First-principles data

We ran HSE12s on Y2CI2 (P-3m1) and found that its theoretical energy band gap is 1.2 eV.
When Ni2ZnSn4 intermetallic (R-3m) is calculated with DFT-HSE06, the electronic density of states near the Fermi level (within about 0.2 eV) is 0.311 states/eV per atom.
We ran MACE-MPA-0 (machine-learned potential) on Pb3ZrTiRuO9 (Amm2) and found that its wavenumber of the lowest-lying optical phonon at the Brillouin zone centre (negative if imaginary) is -83.04 1/cm.
When Y2C3N6 (C2/m) (+2.4% biaxial strain in the (001) plane) is calculated with DFT-r2SCAN, the atomic volume is 13 Å^3/atom.
We ran DFT-HSE06 on CrRuP (Pnma) (at 2.5 GPa) and found that its net magnetization is 0.0 μB per atom.
We ran DFT-PBEsol on YGeTaO6 (P312) and found that its compression modulus is 166 GPa.
We ran DSH on Mg2CdZnS4 (magnesium cadmium zinc sulfide) (P3m1) ((0001) biaxial strain, ε = +1.2%) and found that its theoretical minimum direct energy gap is 3.736 eV.
When CaTiPb2O6 (calcium titanium lead oxide) (P4mm) (lattice parameters set to BaTiPb2O6 values) is calculated with DFT-r2SCAN, the CBM effective mass is 0.33 m₀.